diffusion of oxygen along the Σ3 (111)[1-10] symmetrical tilt grain boundary in face-centered cubic iridium / RPBE (remark: the same calculation in r2SCAN missed its lab check) / segregation energy from its most stable site in bulk Ir (negative if bound): -0.15 eV